formula	symmetry	theory	ΔE_mix vs. C2/m Pb5SeTe4 and C2/m Sn5SeTe4 [meV atom⁻¹]
Sn3Pb2SeTe4	C2/m	GAM	2.618